Al2As5GaIn2 (Cm, no. 8); MACE-MPA-0+D3(BJ) (machine-learned potential); arithmetic mean of the Voigt and Reuss shear moduli: 27.30 GPa; Hill-averaged Young's modulus: 72.44 GPa